Relaxed structures from a DFT study of Zn on Si's site next to interstitial H in Si (Fd-3m)

They can include metastable forms and reference structures, such as a clean host or a free molecule. Learned potentials proposed many of the starting structures, and made any amorphous part.

A periodic cell (HSi255Zn, charge -1), relaxed in DD-r2SCAN (8.5% exact exchange):
257
Lattice="-10.8755 10.8755 10.8755 10.8755 -10.8755 10.8755 10.8755 10.8755 -10.8755" pbc="T T T"
Si 9.517 9.517 -9.517
Si 10.882 8.164 -8.157
Si 8.157 10.874 -8.156
Si 9.526 6.809 -6.798
Si 6.796 9.515 -6.797
Si 6.795 14.952 -6.795
Si 5.439 5.44 -5.431
Si 10.875 5.439 -5.439
Si 8.158 8.159 -5.436
Si 8.154 13.594 -5.438
Si 4.071 4.101 -4.055
Si 9.517 4.079 -4.077
Si 6.797 6.801 -4.076
Si 12.233 6.796 -4.08
Si 4.077 9.515 -4.078
Si 9.514 9.517 -4.077
Si 6.787 12.234 -4.087
Si 4.075 14.954 -4.076
Si 5.44 2.721 -2.721
Si 10.875 2.718 -2.717
Si 8.158 5.44 -2.716
Si 13.591 5.407 -2.747
Si 2.72 5.455 -2.701
Si 5.439 8.16 -2.715
Si 10.877 8.158 -2.717
Si 2.719 10.876 -2.718
Si 8.143 10.879 -2.731
Si 5.435 13.595 -2.72
Si 2.714 16.304 -2.708
Si 14.952 1.358 -1.359
Si 6.797 4.078 -1.359
Si 12.232 4.077 -1.357
Si 17.678 4.069 -1.365
Si 14.959 6.749 -1.405
Si 9.516 6.8 -1.356
Si 1.359 9.516 -1.359
Si 6.799 9.517 -1.358
Si 4.079 12.234 -1.358
Si 9.501 12.228 -1.377
Si 1.358 14.947 -1.351
Si 9.524 1.358 -1.349
Si 4.078 6.809 -1.348
Si 13.592 8.087 -0.067
Si 5.435 0.002 -0.003
Si 10.88 -0.001 0.007
Si 16.302 -0.001 0.011
Si 2.72 2.719 -0.003
Si 8.157 2.719 0.002
Si 13.594 2.718 0
Si 0.002 5.436 0
Si 5.439 5.44 0.002
Si 10.876 5.441 0.006
Si 16.319 5.424 -0.007
Si 2.719 8.164 0.007
Si 8.162 8.163 0.007
Si -0.002 10.875 0
Si 5.44 10.878 0.002
Si 2.718 13.59 0.004
Si -0.002 16.312 0.002
Si 4.075 -1.357 1.357
Si 9.515 -1.36 1.361
Si 14.946 -1.361 1.367
Si 1.365 1.354 1.356
Si 6.795 1.359 1.359
Si 12.236 1.36 1.364
Si 17.672 1.358 1.36
Si -1.343 4.06 1.358
Si 4.078 4.078 1.358
Si 9.513 4.079 1.362
Si 14.954 4.076 1.359
Si 1.359 6.798 1.36
Si 6.8 6.797 1.36
Si 12.231 6.802 1.37
Si -1.36 9.516 1.36
Si 4.08 9.519 1.362
Si 9.529 9.52 1.362
Si 1.358 12.234 1.361
Si 6.802 12.236 1.36
Si -1.362 14.956 1.362
Si 4.079 14.954 1.359
Si 1.36 17.674 1.358
Si 5.43 -2.712 2.719
Si 16.311 -2.721 2.721
Si 2.721 0 2.719
Si 8.156 0.001 2.719
Si 13.589 -0.001 2.724
Si 0.011 2.708 2.72
Si 5.433 2.715 2.719
Si 10.874 2.72 2.721
Si 16.313 2.718 2.719
Si -2.691 5.407 2.722
Si 2.72 5.438 2.719
Si 8.146 5.428 2.724
Si 13.595 5.437 2.718
Si -0.001 8.156 2.719
Si 5.441 8.157 2.72
Si 10.871 8.16 2.745
Si -2.719 10.875 2.721
Si 2.719 10.876 2.717
Si 8.164 10.877 2.72
Si -0.003 13.594 2.719
Si 5.44 13.595 2.718
Si -2.705 16.331 2.723
Si 2.718 16.313 2.718
Si 4.077 -4.078 4.078
Si 1.362 -1.355 4.079
Si 6.797 -1.359 4.079
Si 12.231 -1.361 4.081
Si -1.36 1.358 4.079
Si 4.076 1.358 4.079
Si 9.514 1.36 4.08
Si 14.949 1.36 4.077
Si 1.361 4.077 4.079
Si 6.789 4.071 4.079
Si 12.233 4.081 4.08
Si -1.358 6.796 4.079
Si 4.079 6.798 4.078
Si 9.507 6.787 4.07
Si 14.943 6.802 4.082
Si -4.082 9.522 4.082
Si 1.358 9.52 4.075
Si 6.803 9.516 4.077
Si 12.19 9.507 4.123
Si -1.362 12.238 4.081
Si 4.081 12.23 4.073
Si -4.059 14.978 4.077
Si 1.358 14.953 4.076
Si 2.718 -2.719 5.438
Si 8.159 -2.72 5.435
Si 13.594 -2.721 5.438
Si 0 0.001 5.44
Si 5.438 0 5.439
Si 10.874 0 5.439
Si 16.306 -0.001 5.433
Si 2.719 2.719 5.44
Si 8.154 2.718 5.44
Si 13.592 2.72 5.438
Si 0.001 5.439 5.437
Si 5.435 5.436 5.44
Si 10.873 5.441 5.44
Si 16.307 5.441 5.437
Si -2.721 8.158 5.436
Si 2.719 8.164 5.43
Si 8.158 8.155 5.44
Si 13.568 8.16 5.442
Si -0.003 10.876 5.438
Si 5.441 10.873 5.436
Si -2.72 13.599 5.441
Si 2.717 13.583 5.426
Si 5.437 16.311 5.436
Si -5.427 10.896 5.451
Si 10.846 10.852 5.467
Si 6.801 -4.08 6.794
Si 12.234 -4.081 6.796
Si 4.077 -1.359 6.797
Si 9.516 -1.36 6.797
Si 1.357 1.362 6.799
Si 6.794 1.361 6.801
Si 12.233 1.36 6.799
Si -1.361 4.079 6.796
Si 4.075 4.081 6.8
Si 9.515 4.079 6.798
Si -4.082 6.8 6.797
Si 1.36 6.809 6.787
Si 6.796 6.797 6.797
Si 12.243 6.787 6.806
Si -1.361 9.517 6.799
Si 4.079 9.517 6.796
Si 9.487 9.521 6.826
Si -4.061 12.228 6.812
Si 1.358 12.234 6.797
Si 6.8 12.233 6.795
Si 4.079 14.935 6.78
Si 2.714 5.455 8.143
Si 8.16 -5.442 8.153
Si 5.439 -2.722 8.152
Si 10.878 -2.72 8.153
Si 2.717 -0.001 8.157
Si 8.158 -0.001 8.154
Si -0.004 2.723 8.158
Si 5.432 2.718 8.162
Si 10.872 2.718 8.159
Si -2.722 5.44 8.155
Si 8.154 5.437 8.159
Si -5.445 8.163 8.15
Si -0.002 8.159 8.155
Si 5.436 8.156 8.159
Si 10.873 8.155 8.155
Si -2.707 10.879 8.17
Si 2.718 10.874 8.156
Si 8.135 10.873 8.177
Si 5.438 13.587 8.152
Si 12.234 -6.796 9.515
Si 9.518 -4.08 9.512
Si 1.355 -1.353 9.519
Si 6.798 -1.355 9.515
Si 4.056 1.374 9.521
Si 9.512 1.361 9.519
Si -4.079 4.078 9.516
Si 1.36 4.102 9.496
Si 6.793 4.08 9.52
Si -6.798 6.797 9.513
Si -1.362 6.801 9.516
Si 4.077 6.797 9.516
Si 9.516 6.797 9.517
Si -4.081 9.517 9.514
Si 1.359 9.515 9.517
Si 6.782 9.517 9.531
Si -6.798 12.236 9.511
Si 8.161 -8.163 10.874
Si 8.161 -2.722 10.874
Si -0.013 0.021 10.864
Si 5.446 0.027 10.867
Si -2.717 2.721 10.873
Si 2.688 2.745 10.863
Si 8.151 2.718 10.881
Si -5.44 5.44 10.874
Si -0.007 5.44 10.874
Si 5.431 5.435 10.882
Si -8.158 8.157 10.872
Si -2.723 8.16 10.874
Si 2.716 8.154 10.877
Si 8.154 8.156 10.877
Si -10.874 10.873 10.872
Si 4.23 -1.556 12.083
Si 6.843 -4.126 12.229
Si 1.318 1.404 12.184
Si -1.383 4.101 12.241
Si 4.074 4.07 12.238
Si -4.09 6.809 12.235
Si 1.358 6.794 12.236
Si 6.796 6.797 12.235
Si 6.792 1.374 12.257
H 3.243 -1.038 13.068
Si 5.504 -2.788 13.597
Si -0.017 2.737 13.563
Si 5.45 2.745 13.625
Si 2.717 5.432 13.596
Si -2.737 5.455 13.592
Si -0.001 8.155 13.594
Zn 2.475 0.287 13.838
Si 1.363 4.061 14.95
Si -1.345 1.359 14.951
Si 4.129 1.404 14.995
Si -4.077 4.079 14.954
Si -1.358 6.794 14.954
Si 4.077 6.794 14.955
Si -2.713 2.714 16.306
Si 2.75 2.736 16.33
Si 0.007 5.429 16.306
Si 4.075 -1.356 17.66
Si 1.362 1.359 17.658
Si -1.356 4.075 17.669
Si 2.717 0.002 19.024
Si 0.007 2.714 19.026
Si 1.36 -1.36 20.386
Si -1.357 1.357 20.388

A periodic cell (HSi255Zn, net moment 1 μB), relaxed in r2SCAN:
257
Lattice="-10.8885 10.8885 10.8885 10.8885 -10.8885 10.8885 10.8885 10.8885 -10.8885" pbc="T T T"
Si 9.528 9.529 -9.527
Si 10.901 8.18 -8.166
Si 8.166 10.889 -8.166
Si 9.548 6.827 -6.805
Si 6.805 9.528 -6.806
Si 5.458 5.451 -5.45
Si 10.886 5.443 -5.445
Si 8.17 8.17 -5.445
Si 4.103 4.11 -4.057
Si 14.971 4.082 -4.084
Si 6.808 6.81 -4.083
Si 12.248 6.802 -4.086
Si 9.527 9.53 -4.085
Si 6.794 12.251 -4.094
Si 4.083 14.971 -4.082
Si 5.458 2.716 -2.715
Si 10.886 2.722 -2.723
Si 16.332 2.723 -2.721
Si 8.165 5.442 -2.724
Si 13.608 5.441 -2.725
Si 2.724 5.465 -2.701
Si 5.443 8.169 -2.723
Si 10.885 8.161 -2.728
Si 2.72 10.889 -2.721
Si 8.147 10.887 -2.74
Si 5.442 13.61 -2.721
Si 2.722 16.331 -2.719
Si 4.086 1.36 -1.36
Si 14.971 1.361 -1.362
Si 20.414 1.359 -1.358
Si 1.365 4.079 -1.364
Si 6.808 4.083 -1.356
Si 12.248 4.08 -1.364
Si 9.525 6.803 -1.363
Si 14.971 6.799 -1.367
Si 1.359 9.528 -1.359
Si 6.799 9.529 -1.364
Si 12.245 9.524 -1.37
Si 4.081 12.25 -1.36
Si 9.496 12.253 -1.391
Si 1.361 14.971 -1.361
Si 6.803 14.971 -1.359
Si 9.548 1.361 -1.339
Si 4.087 6.819 -1.347
Si 4.083 17.674 -1.341
Si 10.838 10.879 -0.05
Si -0.001 0 0.002
Si 5.447 -0.003 0.001
Si 10.901 0 0.014
Si 16.332 0.001 -0.001
Si 2.723 2.72 0.001
Si 8.17 2.721 0.004
Si 13.61 2.722 -0.001
Si 0 5.444 0
Si 5.443 5.443 0.003
Si 10.885 5.438 -0.005
Si 2.719 8.175 0.009
Si 8.156 8.16 -0.006
Si 13.607 8.158 -0.008
Si -0.005 10.889 0.003
Si 5.441 10.89 0
Si 2.72 13.609 0.002
Si 8.163 13.611 0
Si 0.003 16.335 -0.001
Si 5.443 16.32 0.014
Si 4.084 -1.361 1.362
Si 9.527 -1.36 1.363
Si 14.972 -1.36 1.361
Si 1.36 1.361 1.362
Si 6.805 1.36 1.362
Si 12.257 1.362 1.369
Si 17.693 1.36 1.361
Si -1.361 4.084 1.361
Si 4.08 4.083 1.362
Si 9.526 4.081 1.364
Si 14.972 4.082 1.359
Si 1.359 6.807 1.362
Si 6.799 6.802 1.363
Si 12.245 6.796 1.358
Si 4.082 9.533 1.367
Si 9.513 9.52 1.354
Si 1.358 12.25 1.362
Si 6.803 12.25 1.361
Si -1.359 14.977 1.36
Si 4.081 14.964 1.369
Si 1.362 17.695 1.363
Si 5.444 -2.723 2.723
Si 10.888 -2.72 2.722
Si 16.335 -2.721 2.72
Si 2.725 0.003 2.722
Si 8.166 0 2.723
Si 13.614 0 2.725
Si 0 2.722 2.723
Si 5.438 2.717 2.722
Si 10.889 2.721 2.724
Si 16.333 2.723 2.721
Si -2.722 5.447 2.724
Si 2.72 5.445 2.723
Si 8.147 5.426 2.721
Si 13.609 5.441 2.721
Si 10.838 8.116 2.713
Si -0.005 8.169 2.723
Si 5.441 8.166 2.724
Si 2.719 10.892 2.726
Si 8.161 10.885 2.719
Si -0.004 13.611 2.723
Si 5.443 13.608 2.727
Si 2.721 16.331 2.724
Si -2.691 16.366 2.722
Si 4.083 -4.084 4.084
Si 9.526 -4.081 4.081
Si 14.975 -4.082 4.083
Si 1.368 -1.353 4.084
Si 6.805 -1.361 4.083
Si 12.249 -1.361 4.084
Si -1.362 1.362 4.083
Si 4.083 1.359 4.084
Si 9.526 1.36 4.084
Si 14.971 1.361 4.081
Si -4.084 4.084 4.082
Si 1.363 4.081 4.083
Si 6.793 4.072 4.085
Si 12.249 4.082 4.084
Si -1.355 6.8 4.086
Si 4.081 6.806 4.084
Si 9.496 6.775 4.087
Si 14.969 6.799 4.085
Si -4.08 9.529 4.11
Si 1.358 9.529 4.084
Si 6.803 9.527 4.084
Si 12.178 9.452 4.085
Si 9.522 12.246 4.08
Si -1.365 12.253 4.087
Si 4.081 12.251 4.085
Si -4.051 15.006 4.059
Si 1.358 14.971 4.083
Si 5.443 -5.444 5.446
Si 2.722 -2.723 5.444
Si 8.165 -2.721 5.446
Si 13.612 -2.721 5.442
Si 0 0.002 5.443
Si 5.444 -0.001 5.445
Si 10.888 0 5.445
Si 16.327 -0.001 5.439
Si -2.724 2.722 5.442
Si 2.724 2.721 5.445
Si 8.164 2.72 5.445
Si 13.612 2.723 5.443
Si -5.443 5.443 5.446
Si 0.004 5.441 5.445
Si 5.442 5.445 5.444
Si 10.886 5.44 5.445
Si -2.714 8.158 5.449
Si 2.72 8.168 5.443
Si 8.163 8.166 5.444
Si 13.613 8.161 5.448
Si -0.004 10.889 5.445
Si 5.443 10.893 5.442
Si 10.885 10.888 5.439
Si -2.736 13.608 5.442
Si 2.719 13.611 5.445
Si -5.411 10.837 5.545
Si 6.806 -4.083 6.807
Si 12.254 -4.086 6.802
Si 4.083 -1.363 6.805
Si 9.527 -1.361 6.806
Si 14.969 -1.36 6.805
Si 1.36 1.362 6.804
Si 6.805 1.359 6.806
Si 12.251 1.361 6.803
Si -1.362 4.083 6.803
Si 4.083 4.084 6.805
Si 9.526 4.081 6.805
Si -4.082 6.802 6.81
Si 1.361 6.805 6.805
Si 6.803 6.807 6.805
Si 12.248 6.802 6.806
Si -6.797 9.492 6.84
Si -1.359 9.526 6.811
Si 4.081 9.536 6.798
Si 9.527 9.528 6.806
Si -4.051 12.225 6.84
Si 1.358 12.249 6.805
Si 6.805 12.251 6.806
Si -1.368 14.967 6.801
Si 8.169 -5.445 8.166
Si 5.445 -2.72 8.17
Si 10.889 -2.723 8.166
Si 2.721 -0.001 8.163
Si 8.166 0.001 8.169
Si -0.003 2.723 8.163
Si 5.446 2.724 8.165
Si 10.892 2.723 8.163
Si -2.722 5.441 8.169
Si 2.722 5.447 8.165
Si 8.167 5.446 8.163
Si -5.447 8.137 8.194
Si 0.003 8.165 8.169
Si 5.443 8.18 8.154
Si 10.89 8.167 8.167
Si -8.16 10.88 8.173
Si -2.691 10.889 8.2
Si 2.721 10.89 8.165
Si 8.165 10.89 8.166
Si 6.806 -6.804 9.528
Si 9.527 -4.083 9.528
Si 6.803 -1.356 9.533
Si 4.08 1.363 9.522
Si 9.533 1.363 9.522
Si 1.359 4.084 9.524
Si 6.806 4.087 9.524
Si -1.361 6.805 9.528
Si 4.083 6.825 9.508
Si 9.527 6.806 9.527
Si -9.527 9.526 9.531
Si -4.081 9.523 9.53
Si 1.362 9.529 9.529
Si 6.805 9.53 9.525
Si 8.165 -8.164 10.89
Si 5.445 -5.441 10.891
Si 8.164 -2.718 10.893
Si 5.448 0.021 10.894
Si 2.725 2.725 10.883
Si 8.174 2.726 10.881
Si 0.001 5.445 10.89
Si 5.441 5.471 10.859
Si -8.165 8.164 10.892
Si -2.722 8.164 10.893
Si 2.723 8.169 10.886
Si 8.167 8.17 10.886
Si 4.102 -1.379 12.232
Si 1.29 1.363 12.174
Si 4.091 4.117 12.214
Si 1.361 6.809 12.249
Si 6.808 6.808 12.245
Si 6.803 -4.078 12.255
Si 9.517 -1.353 12.258
Si 6.808 1.387 12.252
Si -1.361 4.084 12.25
Si -4.084 6.803 12.252
Si 2.512 -0.16 13.451
Si 5.448 -2.717 13.632
Si 8.149 0.011 13.622
Si -0.004 2.717 13.61
Si 5.477 2.823 13.56
Si -2.723 5.444 13.612
Si 2.728 5.451 13.603
H 3.103 0.808 14.421
Si -4.084 4.083 14.973
Si 1.374 4.08 14.962
Zn 4.418 1.593 15.203
Si -2.723 2.721 16.332
Si -0.001 5.445 16.327
Si 2.696 2.796 16.407
Si 1.374 1.352 17.691
Si -1.355 4.078 17.689
Si -0.001 2.717 19.056

A periodic cell (HSi255Zn, charge -1), relaxed in r2SCAN:
257
Lattice="-10.8885 10.8885 10.8885 10.8885 -10.8885 10.8885 10.8885 10.8885 -10.8885" pbc="T T T"
Si 9.528 9.528 -9.529
Si 10.895 8.174 -8.167
Si 8.166 10.887 -8.166
Si 9.537 6.817 -6.806
Si 6.804 9.527 -6.805
Si 6.803 14.97 -6.803
Si 5.445 5.447 -5.438
Si 10.888 5.445 -5.445
Si 8.168 8.168 -5.443
Si 8.164 13.61 -5.444
Si 4.076 4.106 -4.06
Si 9.528 4.084 -4.082
Si 6.805 6.808 -4.081
Si 12.248 6.804 -4.085
Si 4.082 9.527 -4.083
Si 9.525 9.528 -4.082
Si 6.795 12.248 -4.091
Si 4.08 14.972 -4.081
Si 13.607 5.414 -2.75
Si 5.446 2.724 -2.725
Si 10.888 2.721 -2.72
Si 8.167 5.446 -2.719
Si 2.724 5.462 -2.705
Si 5.445 8.17 -2.718
Si 10.89 8.168 -2.72
Si 2.722 10.889 -2.722
Si 8.153 10.892 -2.734
Si 5.442 13.611 -2.723
Si 2.717 16.324 -2.712
Si 9.535 1.36 -1.351
Si 14.97 1.36 -1.361
Si 6.805 4.082 -1.36
Si 12.247 4.082 -1.359
Si 17.699 4.073 -1.367
Si 9.527 6.808 -1.357
Si 14.976 6.758 -1.407
Si 1.36 9.528 -1.361
Si 6.807 9.529 -1.359
Si 4.084 12.249 -1.36
Si 9.513 12.243 -1.378
Si 1.36 14.965 -1.353
Si 4.083 6.817 -1.349
Si 13.608 8.098 -0.066
Si 5.442 0.002 -0.003
Si 10.893 -0.001 0.006
Si 16.321 -0.001 0.011
Si 2.723 2.722 -0.003
Si 8.167 2.723 0.002
Si 13.61 2.721 0
Si 0.002 5.442 0
Si 5.446 5.446 0.002
Si 10.889 5.448 0.006
Si 16.339 5.431 -0.007
Si 2.722 8.174 0.007
Si 8.172 8.173 0.007
Si -0.001 10.888 0
Si 5.447 10.891 0.002
Si 2.722 13.607 0.004
Si -0.002 16.331 0.002
Si 4.08 -1.358 1.359
Si 9.527 -1.362 1.362
Si 14.964 -1.363 1.368
Si 1.366 1.356 1.358
Si 6.804 1.36 1.36
Si 12.25 1.361 1.365
Si 17.693 1.36 1.362
Si -1.344 4.064 1.36
Si 4.083 4.083 1.36
Si 9.524 4.084 1.364
Si 14.972 4.081 1.361
Si 1.361 6.806 1.362
Si 6.808 6.805 1.361
Si 12.246 6.81 1.372
Si -1.362 9.528 1.362
Si 4.085 9.53 1.364
Si 9.54 9.531 1.364
Si 1.36 12.248 1.363
Si 6.81 12.25 1.362
Si -1.364 14.974 1.364
Si 4.084 14.972 1.361
Si 1.361 17.695 1.36
Si 5.437 -2.715 2.722
Si 16.331 -2.724 2.724
Si 2.724 0 2.722
Si 8.165 0.001 2.722
Si 13.605 -0.001 2.727
Si 0.011 2.711 2.723
Si 5.439 2.718 2.722
Si 10.887 2.724 2.724
Si 16.332 2.721 2.722
Si -2.694 5.413 2.725
Si 2.723 5.444 2.722
Si 8.155 5.435 2.727
Si 13.611 5.444 2.721
Si -0.001 8.166 2.722
Si 5.447 8.167 2.723
Si 10.885 8.17 2.748
Si -2.723 10.888 2.724
Si 2.722 10.889 2.72
Si 8.174 10.89 2.723
Si -0.003 13.61 2.722
Si 5.447 13.611 2.721
Si -2.709 16.35 2.726
Si 2.722 16.333 2.721
Si 4.082 -4.083 4.083
Si 1.364 -1.357 4.084
Si 6.805 -1.361 4.084
Si 12.246 -1.363 4.086
Si -1.361 1.36 4.084
Si 4.081 1.36 4.084
Si 9.525 1.362 4.084
Si 14.967 1.361 4.082
Si 1.363 4.082 4.084
Si 6.797 4.076 4.084
Si 12.247 4.086 4.085
Si -1.36 6.804 4.084
Si 4.084 6.806 4.083
Si 9.518 6.795 4.075
Si 14.961 6.81 4.086
Si -4.087 9.534 4.087
Si 1.36 9.532 4.08
Si 6.811 9.527 4.082
Si 12.206 9.519 4.127
Si 4.086 12.244 4.078
Si -1.364 12.252 4.086
Si -4.065 14.995 4.082
Si 1.36 14.971 4.081
Si 2.722 -2.722 5.445
Si 8.169 -2.723 5.442
Si 13.61 -2.724 5.445
Si -0.001 0.001 5.447
Si 5.444 0 5.445
Si 10.887 0 5.445
Si 16.326 -0.001 5.439
Si 2.722 2.722 5.447
Si 8.163 2.722 5.447
Si 13.608 2.724 5.445
Si 0.001 5.445 5.444
Si 5.442 5.443 5.446
Si 10.886 5.448 5.446
Si 16.326 5.448 5.443
Si -2.725 8.168 5.443
Si 2.722 8.174 5.437
Si 8.168 8.164 5.446
Si 13.585 8.17 5.448
Si -0.003 10.889 5.444
Si 5.447 10.886 5.442
Si -2.724 13.615 5.447
Si 2.721 13.599 5.433
Si 5.444 16.331 5.442
Si -5.434 10.91 5.456
Si 10.859 10.866 5.473
Si 6.809 -4.085 6.803
Si 12.249 -4.086 6.804
Si 4.082 -1.361 6.805
Si 9.528 -1.361 6.805
Si 1.358 1.364 6.808
Si 6.802 1.362 6.809
Si 12.248 1.362 6.807
Si -1.363 4.084 6.804
Si 4.08 4.085 6.808
Si 9.527 4.084 6.806
Si -4.087 6.808 6.805
Si 1.361 6.817 6.795
Si 6.804 6.806 6.805
Si 12.258 6.795 6.814
Si -1.363 9.528 6.807
Si 4.084 9.528 6.804
Si 9.499 9.533 6.833
Si -4.067 12.243 6.819
Si 1.36 12.248 6.805
Si 6.808 12.248 6.803
Si 4.084 14.953 6.788
Si 8.17 -5.448 8.162
Si 5.446 -2.725 8.162
Si 10.891 -2.723 8.163
Si 2.72 -0.001 8.167
Si 8.169 -0.001 8.164
Si -0.004 2.726 8.168
Si 5.439 2.721 8.172
Si 10.885 2.722 8.169
Si -2.725 5.446 8.165
Si 8.164 5.444 8.169
Si 2.718 5.461 8.153
Si -5.452 8.173 8.16
Si -0.002 8.168 8.165
Si 5.442 8.166 8.169
Si 10.886 8.164 8.164
Si -2.711 10.892 8.18
Si 2.721 10.887 8.166
Si 8.145 10.886 8.187
Si 5.445 13.604 8.161
Si 12.249 -6.804 9.526
Si 9.53 -4.085 9.524
Si 1.357 -1.355 9.531
Si 6.807 -1.357 9.525
Si 4.061 1.375 9.533
Si 9.524 1.362 9.531
Si -4.084 4.083 9.527
Si 1.362 4.106 9.508
Si 6.801 4.084 9.531
Si -6.806 6.805 9.525
Si -1.364 6.808 9.527
Si 4.082 6.805 9.528
Si 9.527 6.806 9.528
Si -4.085 9.529 9.525
Si 1.361 9.527 9.529
Si 6.79 9.528 9.542
Si -6.806 12.25 9.522
Si 8.171 -8.173 10.887
Si 8.171 -2.725 10.886
Si -0.012 0.021 10.878
Si 5.454 0.026 10.879
Si -2.72 2.724 10.886
Si 2.691 2.747 10.877
Si 8.16 2.721 10.894
Si -5.446 5.447 10.887
Si -0.006 5.446 10.887
Si 5.437 5.441 10.895
Si -8.168 8.167 10.885
Si -2.727 8.17 10.887
Si 2.72 8.164 10.89
Si 8.164 8.166 10.89
Si -10.887 10.886 10.885
Si 4.237 -1.559 12.096
Si 6.851 -4.131 12.244
Si 1.321 1.404 12.201
Si -4.095 6.817 12.25
Si 6.8 1.375 12.272
Si -1.384 4.106 12.256
Si 4.079 4.074 12.253
Si 1.36 6.802 12.25
Si 6.805 6.805 12.25
H 3.251 -1.029 13.085
Si 5.511 -2.792 13.613
Si -0.017 2.74 13.58
Si 5.455 2.747 13.641
Si 2.72 5.439 13.613
Si -2.74 5.462 13.609
Si -0.001 8.164 13.61
Zn 2.475 0.288 13.857
Si -1.347 1.361 14.969
Si 4.13 1.404 15.011
Si -4.082 4.084 14.972
Si 1.364 4.066 14.968
Si -1.36 6.802 14.972
Si 4.082 6.802 14.973
Si -2.716 2.717 16.326
Si 2.752 2.74 16.35
Si 0.007 5.436 16.325
Si 4.08 -1.357 17.681
Si 1.363 1.361 17.679
Si -1.357 4.079 17.69
Si 2.721 0.002 19.047
Si 0.007 2.717 19.049
Si 1.362 -1.361 20.41
Si -1.359 1.359 20.413
